{"compound": "Ti3GeTe8", "space_group": "P2", "method": "HSE06", "near-Fermi-level density of states (DOS, window half-width ≈ 0.4 eV) [states/eV per atom]": 0.468}
{"compound": "AuGe₄Ni₄PdRh₂", "space_group": "I4mm", "system": "biaxially strained by +0.8% in the (001) plane", "method": "BLYP", "near-Fermi-level density of states (DOS, window half-width ≈ 0.4 eV) [states/eV per atom]": 0.335}
{"compound": "Pd2Si", "space_group": "P4/nmm", "method": "HISS", "near-Fermi-level density of states (DOS, window half-width ≈ 0.4 eV) [states/eV per atom]": 0.103}
{"compound": "intermetallic HfAuAl", "space_group": "Amm2", "method": "HSE06", "remark": "doubtful: the cells may differ in a second way, such as a distortion that only some of them made, so their differences needn't come from the stated change", "near-Fermi-level density of states (DOS, window half-width ≈ 0.4 eV) [states/eV per atom]": 0.400}
{"compound": "PtCuTe₄ (platinum copper telluride)", "space_group": "P2/m", "method": "r2SCAN+D3(BJ)-ATM", "near-Fermi-level density of states (DOS, window half-width ≈ 0.4 eV) [states/eV per atom]": 0.484}
{"compound": "4Hb-S₂Ta", "space_group": "P6₃/mmc", "method": "revTPSS", "near-Fermi-level density of states (DOS, window half-width ≈ 0.4 eV) [states/eV per atom]": 0.514}
{"compound": "Nb11Ni", "space_group": "Immm", "method": "r2SCAN+rVV10", "near-Fermi-level density of states (DOS, window half-width ≈ 0.4 eV) [states/eV per atom]": 1.042}
{"compound": "NiS (nickel sulfide)", "space_group": "Fm-3m", "method": "SCAN+rVV10", "near-Fermi-level density of states (DOS, window half-width ≈ 0.4 eV) [states/eV per atom]": 0.639}
{"compound": "Hf₄SnPbAs₆ (hafnium tin lead arsenide)", "space_group": "I-42m", "method": "rev-vdW-DF2", "near-Fermi-level density of states (DOS, window half-width ≈ 0.4 eV) [states/eV per atom]": 0.410}
{"compound": "intermetallic Rh₄NiIrAl₆", "space_group": "I4/mmm", "method": "HSE06", "near-Fermi-level density of states (DOS, window half-width ≈ 0.4 eV) [states/eV per atom]": 0.260, "Hill shear modulus [GPa]": 102.0, "VRH-averaged elastic modulus E [GPa]": 264.1, "c11 [GPa]": 371.9, "c12 [GPa]": 124.9, "c13 [GPa]": 145.4}
{"compound": "Ni₉Ga₂Ge (nickel gallium germanide)", "space_group": "P-3m1", "method": "PBEsol+SOC", "near-Fermi-level density of states (DOS, window half-width ≈ 0.4 eV) [states/eV per atom]": 0.986, "maximum atom-resolved spin moment [μB]": 0.195, "largest magnitude of the atomic orbital moment μ_L [μB]": 0.014}
{"compound": "intermetallic Ti₂Au₂InGa₃", "space_group": "Fmmm", "method": "r²SCAN", "near-Fermi-level density of states (DOS, window half-width ≈ 0.4 eV) [states/eV per atom]": 0.473, "maximum phonon frequency at Γ (simulation cell) [cm-1]": 262.9, "mixing energy relative to TiAuIn₂ and TiAuGa₂ in the P4/mmm structure [meV/atom]": 30.26}
{"compound": "As₂BaMn₂O", "space_group": "P4/mmm", "method": "WC", "near-Fermi-level density of states (DOS, window half-width ≈ 0.4 eV) [states/eV per atom]": 0.537, "degree of spin polarisation around E_F [%]": -28.76, "maximum atom-resolved spin moment [μB]": 3.266}
{"compound": "GdY5Ag4Al2", "space_group": "I4/mmm", "method": "HSE06", "near-Fermi-level density of states (DOS, window half-width ≈ 0.4 eV) [states/eV per atom]": 0.505, "degree of spin polarisation around E_F [%]": 8.99, "maximum atom-resolved spin moment [μB]": 7.229, "mixing energy relative to Y₃Ag₂Al and Gd₃Ag₂Al in the P4/mmm structure [meV/atom]": 1.143}
{"compound": "intermetallic Sr₃YAl₈", "space_group": "P3m1", "method": "vdW-DF-C09", "near-Fermi-level density of states (DOS, window half-width ≈ 0.4 eV) [states/eV per atom]": 0.550}
{"compound": "Ta2GeSi3", "space_group": "P4/nmm", "system": "on the lattice of W2GeSi3", "method": "HSE06", "near-Fermi-level density of states (DOS, window half-width ≈ 0.4 eV) [states/eV per atom]": 0.221}
{"compound": "Ti3NbCo4Ni2Al2", "space_group": "Cm", "method": "LDA", "near-Fermi-level density of states (DOS, window half-width ≈ 0.4 eV) [states/eV per atom]": 0.881}
{"compound": "S₆SeSn₄Te", "space_group": "Cm", "method": "r2SCAN+rVV10", "near-Fermi-level density of states (DOS, window half-width ≈ 0.4 eV) [states/eV per atom]": 0.077}
{"compound": "OS₈W₃", "space_group": "Cmmm", "system": "at a pressure of 4 GPa", "method": "HSE06", "near-Fermi-level density of states (DOS, window half-width ≈ 0.4 eV) [states/eV per atom]": 0.346}
{"compound": "S₅Se₃Ta₄", "space_group": "Cm", "method": "vdW-DF2", "near-Fermi-level density of states (DOS, window half-width ≈ 0.4 eV) [states/eV per atom]": 0.513}
{"compound": "intermetallic Ni₆In₅Sn", "space_group": "R32", "system": "[0001]–[1-100] shear strain: +1.5%", "method": "rMS-RPBEl", "near-Fermi-level density of states (DOS, window half-width ≈ 0.4 eV) [states/eV per atom]": 0.524}
{"compound": "intermetallic Ti₃MoCu₂", "space_group": "P4/mmm", "method": "WC", "near-Fermi-level density of states (DOS, window half-width ≈ 0.4 eV) [states/eV per atom]": 1.124}
{"compound": "BaIrRhB₂ (barium iridium rhodium boride)", "space_group": "F222", "method": "BEEF-vdW", "near-Fermi-level density of states (DOS, window half-width ≈ 0.4 eV) [states/eV per atom]": 0.275}
{"compound": "VTiTaC₃ (vanadium titanium tantalum carbide)", "space_group": "C2", "method": "HISS", "near-Fermi-level density of states (DOS, window half-width ≈ 0.4 eV) [states/eV per atom]": 0.274}